breaking of the silicon-silicon bond in Si(OH)3-SiH2F (a molecular model of silicon) by HF under aqueous conditions, plus 3 explicit H2O, etchant conc. 1 M, proceeding associatively | DLPNO-CCSD(T)/CBS//B3LYP-D4 plus ωB97M-V/SMD solvation (remark: this method missed its lab check) | complexation free energy at 25 °C (reactant complex minus separated reactants): 24.6 kJ/mol | ΔG‡(TS1) relative to separated reactants (Si–F formation + 2 H transfers, 25 °C): 54.0 kJ/mol | relative Gibbs energy of intermediate 1 (adduct, 25 °C, separated reactants = 0): 37.9 kJ/mol | ΔG(TS2, Si–Si cleavage) vs. separated reactants at 25 °C: 88.5 kJ/mol | free energy of intermediate 2, with the bond cleaved and a new group on the centre, relative to the isolated reactants at 25 °C: 61.7 kJ/mol | ΔG(separated reactants → TS3) at 25 °C with 3 H transfers in TS3: 62.9 kJ/mol
aqueous cleavage of the Si-H bond of Si-H on the dimer of a nine-atom cage cut from Si(100) and capped with H (a cluster model of silicon) by HF2⁻ with NH4⁺, extra explicit H2O: 3, etchant: 1 mol/L, preassociated, mechanism: associative | LC-ωPBE-D3(BJ)/SMD//B3LYP-D4 (remark: this method missed its lab check) | complexation free energy at 25 °C (reactant complex minus separated reactants): 24.6 kJ/mol | free energy of the adduct intermediate relative to the isolated reactants at 25 °C: 69.5 kJ/mol | free energy of the Si–H cleavage/H-transfer transition state TS2 at 25 °C relative to the reactants at infinite separation: 125.9 kJ/mol | G(product complex) − G(separated reactants) at 25 °C: -0.6 kJ/mol
H3PO4-assisted hydrolysis of the Si–N bond in the SiCN cluster model SiF3-N(CH3)2 in aqueous solution, plus 3 explicit H2O, etchant conc. 1 M, proceeding associatively | ωB97M-V/C-PCM//B3LYP-D4 (remark: this method missed its lab check) | complexation free energy at 25 °C (reactant complex minus separated reactants): 28.3 kJ/mol | Gibbs energy of activation for TS1 measured from the separated reactants (Si-O formation and H transfer, 25 °C): 37.5 kJ/mol | relative Gibbs energy of intermediate 1 (adduct, 25 °C, separated reactants = 0): -46.4 kJ/mol | G_rel(TS2) at 25 °C (Si–O bond making, isolated reactants = 0): -19.2 kJ/mol | Gibbs free energy of the second intermediate (adduct) relative to the separated reactants at 25 °C: -61.9 kJ/mol | Gibbs energy ΔG at 25 °C of the third TS referenced to the separated reactants (Si–O bond rupture accompanied by 2 hydrogen transfers): -1.8 kJ/mol
the aqueous cleavage of the Nb-O bond of NbO(OH)2-ONbO(OH)2 (a cluster model of Nb2O5) by HF2⁻, 3 further explicit waters, etchant at 1 mol/L, a path on which the metal first binds the new group | PBE0-D3(BJ)/SMD//B3LYP-D4 (remark: this method missed its lab check; includes the metal's uptake of water; the metal may hold too few waters; forms with a further bridge, which can be much lower, were left out) | complexation free energy at 25 °C (reactant complex minus separated reactants): -10.1 kJ/mol | G_rel(TS2) at 25 °C (Nb–F bond making, isolated reactants = 0): -27.3 kJ/mol | Gibbs free energy of the second intermediate (bond intact, new non-water ligand on the metal) relative to the separated reactants at 25 °C: -77.5 kJ/mol | G(product complex) − G(separated reactants) at 25 °C: -51.5 kJ/mol
aqueous cleavage of the Si-O bond of Si(OH)3-OAs(OH)2 (a cluster model of arsenic-doped oxide) by two HF, extra explicit H2O: 3, etchant: 1 mol/L, preassociated, mechanism: associative | LC-ωPBE-D3(BJ)/SMD//B3LYP-D4 (remark: this method missed its lab check) | complexation free energy at 25 °C (reactant complex minus separated reactants): 17.4 kJ/mol | Gibbs energy of activation Δ‡G for TS1 measured from the isolated reactants (formation of the Si-F bond, 25 °C): 57.7 kJ/mol | relative Gibbs energy of intermediate 1 (adduct, 25 °C, separated reactants = 0): 28.1 kJ/mol | ΔG‡ of TS2 (2 H transfers) measured from the separated reactants at 25 °C: 46.8 kJ/mol | Gibbs free energy of the second intermediate (adduct) relative to the separated reactants at 25 °C: 39.0 kJ/mol | free energy of the third transition state (Si-O bond breaking) with respect to the isolated reactants at 25 °C: 41.3 kJ/mol
the aqueous cleavage of the Ga-O bond of Ga(OH)2(H2O)-OZn(OH)(H2O)2 (a cluster model of an oxide of In, Ga, Zn or Sn, such as IGZO or ITO) by acid hydrolysis with H3O⁺, 3 further explicit waters, etchant at 1 mol/L, hydrolysis | LC-ωPBE-D3(BJ)/SMD//B3LYP-D4 (remark: this method missed its lab check; includes the metal's uptake of water; the metal may hold too few waters; forms with a further bridge, which can be much lower, were left out) | complexation free energy at 25 °C (reactant complex minus separated reactants): -47.9 kJ/mol | Gibbs energy of the transition state relative to the separated reactants (Ga-O forming, Ga-O breaking and H transfer, 25 °C): 23.9 kJ/mol | G(product complex) − G(separated reactants) at 25 °C: -34.2 kJ/mol
F⁻-mediated splitting of Al(OH)F(H2O)-NHAl(OH)2(H2O) (AlN model cluster) at its Al–N bond under aqueous conditions, 3 additional explicit water molecules, 1 M etchant, pathway in which the metal first binds the incoming group | PBE0-D3(BJ)/SMD//B3LYP-D4 (remark: this method missed its lab check; includes the metal's uptake of water; the metal may hold too few waters; forms with a further bridge, which can be much lower, were left out) | complexation free energy at 25 °C (reactant complex minus separated reactants): -9.2 kJ/mol | Gibbs energy of activation for TS1 measured from the separated reactants (Al-F formation and H transfer, 25 °C): 7.1 kJ/mol | Gibbs free energy of the intermediate (bond intact, new non-water ligand on the metal) relative to the separated reactants at 25 °C: -24.4 kJ/mol | ΔG of TS2 vs. separated reactants (Al–N cleavage, 25 °C): 16.9 kJ/mol | G(product complex) − G(separated reactants) at 25 °C: -69.8 kJ/mol
the aqueous cleavage of the Si-O bond of Si(OSiH3)3-OH (a cluster model of SiO2) by water (helped by F⁻), 3 further explicit waters, etchant at 1 mol/L, associative path | ωB97M-V/C-PCM//B3LYP-D4 (remark: this method missed its lab check) | complexation free energy at 25 °C (reactant complex minus separated reactants): 17.3 kJ/mol | ΔG‡(TS1) relative to separated reactants (Si–O formation + 2 H transfers, 25 °C): 68.0 kJ/mol | relative Gibbs energy of intermediate 1 (adduct, 25 °C, separated reactants = 0): 49.4 kJ/mol | ΔG‡ of TS2 (2 H transfers) measured from the separated reactants at 25 °C: 63.0 kJ/mol | Gibbs free energy of the second intermediate (adduct) relative to the separated reactants at 25 °C: 51.8 kJ/mol | free energy of the third transition state (Si-O bond breaking) with respect to the isolated reactants at 25 °C: 53.2 kJ/mol
cleavage by aqueous HCl of the Zr–N bond in a ZrF3-NH2 cluster modeling the oxidized surface of zirconium nitride, 3 more waters included explicitly, 1 mol dm⁻³ etchant with its components already associated, metal first takes up the new ligand | LC-ωPBE-D3(BJ)/SMD//B3LYP-D4 (remark: this method missed its lab check; includes the metal's uptake of water; the metal may hold too few waters) | complexation free energy at 25 °C (reactant complex minus separated reactants): -164.6 kJ/mol | Gibbs energy of activation Δ‡G for TS1 measured from the isolated reactants (formation of the Zr-Cl bond, 25 °C): -132.8 kJ/mol | Gibbs free energy of the intermediate (bond intact, new non-water ligand on the metal) relative to the separated reactants at 25 °C: -165.6 kJ/mol | G(TS2) − G(separated reactants) for Zr–N bond breaking with H transfer at 25 °C: -120.9 kJ/mol | G(product complex) − G(separated reactants) at 25 °C: -179.8 kJ/mol
Si-O bond breaking by H3PO4(aq) in SiO2 modeled as a Si(OH)3-OSiH3 cluster, 1 extra explicit H2O, 1 M etchant, associative mechanism | ωB97M-V/C-PCM//B3LYP-D4 (remark: this method missed its lab check) | complexation free energy at 25 °C (reactant complex minus separated reactants): 14.3 kJ/mol | Gibbs energy of activation Δ‡G for TS1 measured from the isolated reactants (formation of the Si-O bond, 25 °C): 37.0 kJ/mol | relative Gibbs energy of intermediate 1 (adduct, 25 °C, separated reactants = 0): 34.4 kJ/mol | ΔG of TS2 vs. separated reactants (H transfer, 25 °C): 75.8 kJ/mol | Gibbs free energy of the second intermediate (adduct) relative to the separated reactants at 25 °C: 56.3 kJ/mol | free energy of the third transition state (Si-O bond breaking) with respect to the isolated reactants at 25 °C: 54.5 kJ/mol
aqueous cleavage of the Si-H bond of Si(OH)3-H by HF2⁻ with NH4⁺, extra explicit H2O: 3, etchant: 1 mol/L, preassociated, mechanism: associative | ωB97M-V/SMD//B3LYP-D4 (remark: this method missed its lab check) | complexation free energy at 25 °C (reactant complex minus separated reactants): 8.0 kJ/mol | Gibbs energy of activation Δ‡G for TS1 measured from the isolated reactants (formation of the Si-F bond, 25 °C): 52.6 kJ/mol | free energy of the adduct intermediate relative to the isolated reactants at 25 °C: 26.8 kJ/mol | free energy of the Si–H cleavage/H-transfer transition state TS2 at 25 °C relative to the reactants at infinite separation: 60.9 kJ/mol | G(product complex) − G(separated reactants) at 25 °C: -82.4 kJ/mol
aqueous reaction Si(OH)3-NH2 + OH⁻ (Si–N scission, SiN_x cluster model), plus 6 explicit H2O, etchant conc. 1 M, proceeding associatively | LC-ωPBE-D3(BJ)/SMD//B3LYP-D4 (remark: this method missed its lab check) | complexation free energy at 25 °C (reactant complex minus separated reactants): -13.5 kJ/mol | ΔG‡(TS1) relative to separated reactants (Si–O formation + 2 H transfers, 25 °C): 33.2 kJ/mol | free energy of the adduct intermediate relative to the isolated reactants at 25 °C: -11.8 kJ/mol | ΔG of TS2 vs. separated reactants (Si–N cleavage, 25 °C): -4.5 kJ/mol | G(product complex) − G(separated reactants) at 25 °C: -59.9 kJ/mol
Ge–Ge scission by HF in aqueous media (germanium modeled as the GeH2(GeH3)–GeH3 cluster), 1 explicit waters beyond the reactants, c(etchant) = 1 mol/L, direct, no adduct | LC-ωPBE-D3(BJ)/SMD//B3LYP-D4 (remark: this method missed its lab check) | complexation free energy at 25 °C (reactant complex minus separated reactants): 24.4 kJ/mol | ΔG(TS) relative to separated reactants (Ge–F formation, Ge–Ge scission, H transfer, 25 °C): 203.0 kJ/mol | G(product complex) − G(separated reactants) at 25 °C: 28.8 kJ/mol
water-induced Si–O bond scission in aqueous Si(OSiH3)(OH)2-OSiH3 (a molecular model of SiO2), no further explicit waters, etchant at 1 mol/L, associative path | ωB97M-V/C-PCM//B3LYP-D4 (remark: this method missed its lab check) | complexation free energy at 25 °C (reactant complex minus separated reactants): 8.3 kJ/mol | Gibbs energy of activation Δ‡G for TS1 measured from the isolated reactants (formation of the Si-O bond, 25 °C): 104.6 kJ/mol | free energy of the adduct intermediate relative to the isolated reactants at 25 °C: 97.7 kJ/mol | G(TS2) − G(separated reactants) for Si–O bond breaking with H transfer at 25 °C: 141.6 kJ/mol | G(product complex) − G(separated reactants) at 25 °C: 32.6 kJ/mol
the aqueous oxidation of the Si-Ge bond of SiH(GeH3)(OH)-GeH3 (a cluster model of SiGe) by peracetic acid with HF, 3 further explicit waters, etchant at 1 mol/L, its parts already together, multistep oxidation | LC-ωPBE-D3(BJ)/SMD//B3LYP-D4 (remark: this method missed its lab check) | complexation free energy at 25 °C (reactant complex minus separated reactants): 15.7 kJ/mol | Gibbs energy of activation for TS1 measured from the separated reactants (Si-O formation and H transfer, 25 °C): 73.1 kJ/mol | free energy of the adduct intermediate relative to the isolated reactants at 25 °C: 72.1 kJ/mol | ΔG of the second saddle point relative to separated reactants, Ge-O bond formation, Si-Ge and O-O bond rupture, 2 H transfers, 25 °C: 95.1 kJ/mol | G(product complex) − G(separated reactants) at 25 °C: -440.1 kJ/mol
H3O⁺-assisted hydrolysis of Si(OH)2F–OSi(OH)3 (a cluster mimicking SiO2) at the Si–O bond in water, no further explicit waters, etchant at 1 mol/L, associative path | PBE0-D3(BJ)/SMD//B3LYP-D4 (remark: this method missed its lab check; with so few waters the separated reactants lie too high, so the etchant seems too reactive) | complexation free energy at 25 °C (reactant complex minus separated reactants): -16.3 kJ/mol | Gibbs energy of activation for TS1 measured from the separated reactants (Si-O formation and H transfer, 25 °C): 87.5 kJ/mol | free energy of the adduct intermediate relative to the isolated reactants at 25 °C: 57.7 kJ/mol | G(TS2) − G(separated reactants) for Si–O bond breaking with H transfer at 25 °C: 71.5 kJ/mol | G(product complex) − G(separated reactants) at 25 °C: 33.2 kJ/mol
aqueous cleavage of the Si-Si bond of SiH-Si at a corner of a ten-atom cage cut from silicon and capped with H, as on a (111) face (a cluster model of silicon) by F⁻ with NH4⁺, 3 additional explicit water molecules, 1 M preassociated etchant, direct pathway without adduct formation | r²SCAN-D4/SMD//B3LYP-D4 (remark: this method missed its lab check) | complexation free energy at 25 °C (reactant complex minus separated reactants): 28.1 kJ/mol | relative Gibbs energy ΔG of the intermediate (bond cleaved, incoming group bound to the central atom, 25 °C, separated reactants as zero): 102.9 kJ/mol | free energy of the Si–O bond-forming/H-transfer transition state TS2 at 25 °C relative to the reactants at infinite separation: 111.6 kJ/mol | G(product complex) − G(separated reactants) at 25 °C: 11.8 kJ/mol
the aqueous cleavage of the Si-Si bond of Si(OH)2-Si on an edge of a ten-atom cage cut from silicon and capped with H, as on a (100) face (a cluster model of silicon) by HF2⁻ with NH4⁺, 3 further explicit waters, etchant at 1 mol/L, its parts already together, associative path | ωB97M-V/C-PCM//B3LYP-D4 (remark: this method missed its lab check) | complexation free energy at 25 °C (reactant complex minus separated reactants): 9.0 kJ/mol | Gibbs energy of activation Δ‡G for TS1 measured from the isolated reactants (formation of the Si-F bond, 25 °C): 57.8 kJ/mol | relative Gibbs energy of intermediate 1 (adduct, 25 °C, separated reactants = 0): 41.8 kJ/mol | ΔG(TS2, Si–Si cleavage) vs. separated reactants at 25 °C: 42.9 kJ/mol | free energy of intermediate 2, with the bond cleaved and a new group on the centre, relative to the isolated reactants at 25 °C: 31.6 kJ/mol | ΔG(separated reactants → TS3) at 25 °C with 3 H transfers in TS3: 39.1 kJ/mol
the aqueous cleavage of the Si-N bond of SiF3-N(SiH3)2 (a cluster model of silicon nitride) by acid hydrolysis with H3O⁺, no further explicit waters, etchant at 1 mol/L, associative path | PBE0-D3(BJ)/SMD//B3LYP-D4 (remark: this method missed its lab check; with so few waters the separated reactants lie too high, so the etchant seems too reactive) | complexation free energy at 25 °C (reactant complex minus separated reactants): 27.5 kJ/mol | Gibbs energy of activation Δ‡G for TS1 measured from the isolated reactants (formation of the Si-O bond, 25 °C): 49.0 kJ/mol | free energy of the adduct intermediate relative to the isolated reactants at 25 °C: 18.4 kJ/mol | G(TS2) − G(separated reactants) for Si–N bond breaking with H transfer at 25 °C: 95.1 kJ/mol | G(product complex) − G(separated reactants) at 25 °C: -47.1 kJ/mol
aqueous cleavage of the Si-O bond of Si(OH)2-O in the ring Si(OH)2O(SiH2O)2 (a cluster model of strained SiO2) by two HF, extra explicit H2O: 3, etchant: 1 mol/L, preassociated, mechanism: associative | PBE0-D3(BJ)/SMD//B3LYP-D4 (remark: this method missed its lab check) | complexation free energy at 25 °C (reactant complex minus separated reactants): 21.7 kJ/mol | Gibbs energy of activation Δ‡G for TS1 measured from the isolated reactants (formation of the Si-F bond, 25 °C): 55.1 kJ/mol | free energy of the adduct intermediate relative to the isolated reactants at 25 °C: 42.0 kJ/mol | free energy of the second transition state (Si–O bond breaking and 3 hydrogen transfers) with respect to the isolated reactants at 25 °C: 49.8 kJ/mol | G(product complex) − G(separated reactants) at 25 °C: -2.5 kJ/mol
aqueous cleavage of the Si-O bond of Si(OH)3-OC2H5 (a cluster model of deposited SiO2) by water, model with 3 extra explicit waters, reacting associatively in pure water | r²SCAN-D4/SMD//B3LYP-D4 (remark: this method missed its lab check) | complexation free energy at 25 °C (reactant complex minus separated reactants): 3.5 kJ/mol | Gibbs energy of activation Δ‡G for TS1 measured from the isolated reactants (formation of the Si-O bond, 25 °C): 60.0 kJ/mol | relative Gibbs energy of intermediate 1 (adduct, 25 °C, separated reactants = 0): 56.2 kJ/mol | Gibbs free energy of the second intermediate (adduct) relative to the separated reactants at 25 °C: 80.3 kJ/mol | relative Gibbs energy of intermediate 3 (adduct, 25 °C, separated reactants = 0): 52.0 kJ/mol | G(product complex) − G(separated reactants) at 25 °C: 3.0 kJ/mol
Sc-N bond breaking by H3PO4(aq) in ScN modeled as a ScCl2(H2O)-NHSc(OH)2(H2O) cluster, 3 additional explicit water molecules, 1 M etchant, pathway in which the metal first binds the incoming group | ωB97M-V/C-PCM//B3LYP-D4 (remark: this method missed its lab check; includes the metal's uptake of water; the metal may hold too few waters; forms with a further bridge, which can be much lower, were left out) | complexation free energy at 25 °C (reactant complex minus separated reactants): -139.0 kJ/mol | Gibbs energy of activation Δ‡G for TS1 measured from the isolated reactants (formation of the Sc-O bond, 25 °C): -118.0 kJ/mol | Gibbs free energy of the intermediate (bond intact, new non-water ligand on the metal) relative to the separated reactants at 25 °C: -184.5 kJ/mol | G(product complex) − G(separated reactants) at 25 °C: -226.6 kJ/mol
aqueous cleavage of the Si-O bond of Si(OH)3-OB(OH)2 (a cluster model of borosilicate glass) by two HF, extra explicit H2O: 3, etchant: 1 mol/L, preassociated, mechanism: associative | ωB97M-V/C-PCM//B3LYP-D4 (remark: this method missed its lab check) | complexation free energy at 25 °C (reactant complex minus separated reactants): 24.8 kJ/mol | ΔG‡(TS1) relative to separated reactants (Si–F formation + 3 H transfers, 25 °C): 67.2 kJ/mol | relative Gibbs energy of intermediate 1 (adduct, 25 °C, separated reactants = 0): 38.0 kJ/mol | Gibbs free energy of the second intermediate (adduct) relative to the separated reactants at 25 °C: 27.1 kJ/mol | free energy of the third transition state (Si-O bond breaking) with respect to the isolated reactants at 25 °C: 33.3 kJ/mol | G(product complex) − G(separated reactants) at 25 °C: 9.7 kJ/mol
rupture of the Si–N linkage of SiF3–NHSi(NH2)3 (a molecular model of silicon nitride) by HF and H3O⁺ acting together in water, extra explicit H2O: 3, etchant: 1 mol/L, preassociated, mechanism: associative | ωB97M-V/SMD//B3LYP-D4 (remark: this method missed its lab check) | complexation free energy at 25 °C (reactant complex minus separated reactants): -30.7 kJ/mol | ΔG‡(TS1) relative to separated reactants (Si–F formation + 2 H transfers, 25 °C): -16.6 kJ/mol | relative Gibbs energy of intermediate 1 (adduct, 25 °C, separated reactants = 0): -82.9 kJ/mol | ΔG of TS2 vs. separated reactants (H transfer, 25 °C): -40.3 kJ/mol | Gibbs free energy of the second intermediate (adduct) relative to the separated reactants at 25 °C: -64.1 kJ/mol | G(TS3, Si-O forming) − G(separated reactants) at 25 °C: -50.4 kJ/mol